Simulation summary

baddeleyite-type hafnium oxide, Br_O, O site, CN = 3 (Hf), d_avg = 2.08 Å, M = 0 μB (q = +3), 1 μB (q = +2); DD-r²SCAN (remark: it has rearranged away from the named sites; a lower electronic state was found; one charge is never the lowest (negative U); from an extrapolated curve; such barriers missed their lab check, and real ones can be far lower); classical capture barrier from the configuration-coordinate curves (electron capture at charge +3) 0.41 eV
ethylenediamine-mediated hydrolysis of the Si–O linkage in the SiO2 model compound Si(OH)3-OSi(OH)3 under aqueous conditions, extra explicit waters: 3, etchant: 1 M, mechanism: associative; PBE0-D3(BJ)/SMD//B3LYP-D4 (remark: this method missed its lab check; the change with temperature is unreliable); log10 of the Eyring rate per bond in s⁻¹ (80 °C, 1 mol/L of etchant) 5.0
gaseous BiMe, name: methylbismuth; ωB97M-V without VV10//ωB97X-D3(BJ) (remark: not checked against measurements); mean static electronic polarizability 9.67 Å³
Al(CH3)3(ads) on (Al,Ni)-terminated NiAl(110) with CH2CHCH2(ads) already present at 3.2 nm⁻², slab area 0.94 × 10⁻¹⁴ cm² per cell; rev-vdW-DF2; net Bader charge on the adsorbate -0.17 e; work function change on adsorption 0.52 eV; highest harmonic wavenumber of the adsorbate 3018 cm-1
H/Si(001)-(2×1), band of the Ge-H stretch of GeH bonded to Ge and two Si (2 modes per cell) at the reacting site before the step BH3(g) + H* → BH2* + H2(g) (at a surface Ge atom next to Ge), computational cell 2.4 nm² in area; DFT-PBEsol (remark: not checked against measurements); infrared intensity (per cell, field normal to the surface) 43 km/mol
Sc-doped monoclinic ZrO2 (P21/c) with Sc on 6.25% of cation sites and charge-compensating vacancies on 1.56% of O sites, epitaxial constraint: polar phase (001), biaxial strain +3%, orientation of lowest energy for this phase, 1 SQS, Zr30Sc2O63; HSE06 on r²SCAN+rVV10 geometries (remark: not checked against measurements); highest filled level relative to the polar Pca21 film's (aligned at the anions) 0.04 eV; lowest empty level relative to the polar Pca21 film's (aligned at the anions) 0.06 eV
SiHMe3 adsorbed on hydroxylated α-Al2O3(0001), with 15.3 bridging OH per nm², molecular adsorption, coverage 0.73 nm⁻²; r²SCAN+rVV10; shortest nonbonded distance from adsorbate H to surface H 2.02 Å
elementary step CH3C(CH3)NH* + * → CH3C(CH3)N* + H* on Mo(321); rev-vdW-DF2; N-H distance in the transition state (breaking bond) 1.37 Å; magnitude of the transition state's imaginary frequency (rigid slab) 1269 cm-1; net Bader charge on the adsorbate in the transition state -0.95 e; zero-point correction to the forward barrier -0.20 eV
pristine Co(0001), reaction SiMe2(NMe2)2 → SiMe2(NMe2)* + NMe2* (SiMe2(NMe2)2 = bis(dimethylamino)dimethylsilane), 0.84 nm² of surface per supercell; RPBE//r²SCAN+rVV10 (remark: not checked against measurements); reaction energy (from the separated reactants to the adsorbed products, with the surface annealed) 1.32 eV
zinc-blende GaAs (space group F-43m), Ni on Ga's site; DD-RSH-CAM (remark: this method missed its lab check); highest stable charge 0.00 e; lowest stable charge -1 e
glassy Hf2Si2O5N2, reaction Si-N + H2O → Si-OH + H-N of one molecule with one Si-N bond, one site selected as typical, initial bond length 1.7 Å, attacked Si linked to 2 O and 2 N, leaving-group N to 3 Si at 122° and 123° to the bond being broken; transition-state theory on r²SCAN+rVV10 (remark: not checked against measurements; a learned potential made the glass; other bonds change too; the search is unsure in glasses with a metal; the highest of 2 saddles; rough, as the saddle's unstable mode wasn't resolved; the attacked bond doesn't fully break; a higher saddle may lie on the way; no tunnelling or back reaction); log10 of the rate per bond in s⁻¹ (in equilibrium with the gas at 1 bar, 400 °C) -7.8; log10 of the rate per bond in s⁻¹ (in equilibrium with the gas at 1 bar, 900 °C) -0.6
gaseous Te(CF3), name: (trifluoromethyl)tellurium; ωB97X-D3(BJ); zero-point energy 0.367 eV; lowest harmonic wavenumber 168 cm-1; highest harmonic wavenumber 1168 cm-1
gas-phase dissociation dmamp → CH2NMe2 + Me2CO, parent molecule: 1-dimethylamino-2-methyl-2-propoxyl radical; r²SCAN-D4//ωB97X-D3(BJ) (remark: not checked against measurements); bond dissociation energy at 0 K -0.11 eV
Mg-doped GaAs (F-43m, 6.9×10²⁰ cm⁻³, 3.12% of Ga sites substituted), periodic charge-neutral doping, pristine r2SCAN lattice constants, SOC not included; DFT-r2SCAN (remark: not checked against measurements); band velocity relative to the undoped band's (corrected for the array's band folding, at the Fermi surface) 0.96; spectral weight kept by the unfolded band (at the Fermi surface) 95 %; share of the band on Mg (at the Fermi surface) 0.6 %; share of the band on the replaced atom before doping (at the Fermi surface) 0.9 %
one Ca atom on free-standing monolayer 1H-MoSe2 with one Se vacancy in the upper face; HSE06+rVV10 on r²SCAN+rVV10 geometries (remark: not checked against measurements; assumes that the spin changes freely); barrier to pass through the sheet from where it lands (from above) 5.37 eV; barrier to pass through the sheet from where it lands (from below) 3.84 eV
zinc oxide (ZnO), V_O-V_O associate, net spin moment: 1 μB for charge +1, 0 μB for charge 0; DD-r²SCAN (remark: one charge is never the lowest (negative U); the pair isn't bound at some charges; such values missed their lab check); vertical emission energy if radiative (electron capture at charge +1) 0.16 eV; vertical photoionization energy (electron release from charge 0) 2.23 eV; vertical emission energy if radiative (hole capture at charge 0) 1.12 eV; vertical photoionization energy (hole release from charge +1) 3.19 eV